Simulation summary

C3H3FN2O3 (P2_1/m, #11); r2SCAN+D3(BJ); volume: 11 Å³ per atom
Mn4GaTl (Cmmm); SevenNet-l3i5 (machine-learned potential) (remark: doubtful: it relaxed to a cell whose proportions differ from the given one's by over 8%; without LO-TO splitting); highest zone-center phonon frequency: 249 cm⁻¹